Computed values

According to r²SCAN, Ni7Si16 (Fm-3m) (no spin) has a formation energy of -0.26 eV/atom.
At the r²SCAN level, Ir3GeSi2 (Pnma) shows a density of 13.41 g/cm³, an energy above competing phases of 2 meV/atom, a cohesive energy of 6.37 eV/atom and a states at Fermi level of 0.37 per eV per atom.
According to r²SCAN, the (100) face of monoclinic BeMn16Ca7As16 (Pm, No. 6) has a surface energy of 1.06 J/m2.
At the r²SCAN level, the (10-11) face of rhombohedral Rh2Ge3Te3 (R-3, No. 148) (remark: may be polar) shows a surface energy of 0.74 J/m2.
According to r2SCAN+rVV10, cubic AsTe (Fm-3m, No. 225) has a volume of 25.4 Å³/atom.
At the r2SCAN+rVV10 level, the (20-1) surface of Ti5Fe2Ru8Sn2Si3 (C2/m) (no spin) shows a work function of 4.27 eV.
At the r²SCAN level, TlBiS2 (C2/m) shows a net magnetic moment of 0.00 μB/atom.
According to r²SCAN, monoclinic CrMg2O5 (C2/m, No. 12) has a shear modulus of 33 GPa and a Young's modulus of 83 GPa.
According to r2SCAN+rVV10, rhombohedral Rh4Sb3Te5 (R3, No. 146) has a bulk modulus of 115 GPa.
At the r²SCAN level, orthorhombic Ti3S (Cmcm, No. 63) shows a net magnetic moment of 0.00 μB/atom.
According to HSE, Sr4Bi2ScAlO12 (P-1) has a calculated band gap with spin-orbit coupling of 3.13 eV.
According to GGA-PBEsol, cubic V3Al2Na3O12 (Ia-3d, No. 230) has a density of 3.49 g/cm³ and an energy above competing phases of -14 meV/atom.
At the r²SCAN level, the (10-14) surface of Co3AlO6 (R3) (no spin) (remark: may be polar) shows a surface energy of 2.69 J/m2.
According to r²SCAN, Nb3Bi (P4/nmm) has a density of 9.38 g/cm³, an energy above competing phases of 26 meV/atom, a cohesive energy of 5.42 eV/atom and a states at Fermi level of 0.71 per eV per atom.
According to RPBE, the (112) face of tetragonal Bi2Pr4O (I4/mmm, No. 139) has an adsorption energy of N by RPBE of -1.68 eV.
According to r²SCAN, a neutral S vacancy in Na2Ra2BaHgAs2S2 (P-3m1) has a change of the net moment by a vacancy of 0.00 μB.
At the r²SCAN level, a neutral O vacancy in La4CuAl3O12 (R-3c) (O-rich) shows a formation energy of 2.55 eV.
At the r²SCAN level, the (010) face of monoclinic WHoO4Cl (C2/m, No. 12) shows a surface energy of 0.47 J/m2.
According to DD-r2SCANH with spin-orbit coupling, monoclinic Sb2OSe2 (C2/m, No. 12) has a calculated band gap of 1.51 eV.
According to r²SCAN, cubic Y3TlF10 (Fm-3m, No. 225) has a calculated band gap of 6.45 eV.
At the r²SCAN level, monoclinic Zr8GeSi7 (C2, No. 5) shows a bulk modulus of 147 GPa.
According to GGA-PBEsol, the point defect Vac_Cu^{0} in tetragonal CuLiO (I4/mmm, No. 139) (Cu-rich chemical potentials) has a formation energy of 1.05 eV.
According to r2SCAN+rVV10, tetragonal Y4PbTe3 (I4/mmm, No. 139) has a bulk modulus of 65 GPa.
At the r2SCAN+rVV10 level, rhombohedral Be6KI13 (R-3, No. 148) shows a formation energy of -0.68 eV/atom.
According to r²SCAN, hexagonal RuCo3Ta2 (P63/mmc, No. 194) has a formation energy of -0.14 eV/atom.
At the r²SCAN level, ThCu4Au (F-43m) shows a volume of 15.7 Å³/atom.
At the r2SCAN+rVV10 level, orthorhombic Dy4TeSe5 (Fdd2, No. 43) shows a density of 6.61 g/cm³ and an energy above competing phases of 1 meV/atom.
According to r²SCAN, 3C-SiC (F-43m) has a mean surface energy of the equilibrium shape of 3.26 J/m², a share of the equilibrium shape on its main form of face of 85 %, a flatness of the equilibrium shape of 1, an elongation of the equilibrium shape of 1, a sphericity of the equilibrium shape of 0.93 and a formation energy of a 5 nm particle of -0.029 eV per atom. When SiC (phase not stated) is measured, the mean surface energy is 2.8 J/m² (ceramic).
At the HSE level, hexagonal AgRb2Cs3P2 (P63/mmc, No. 194) shows a calculated least direct gap of 1.26 eV and a calculated band gap with spin-orbit coupling of 0.88 eV.
At the r²SCAN level, the (010) face of orthorhombic GaZn2O2N (Cmc21, No. 36) (remark: on (010), O next to Zn, H to O) shows a barrier to splitting adsorbed H2O in r2SCAN of 0.20 eV and an energy of H2O's fragments side by side in r2SCAN of -1.39 eV.
According to r²SCAN, pyrochlore aluminum fluoride has a formation energy of -3.85 eV/atom. Experimentally, AlF3 (R-3c) has a formation enthalpy of -1504 kJ/mol (298 K).
According to r²SCAN, trigonal B6Sb (P-3m1, No. 164) has a volume of 12.7 Å³/atom.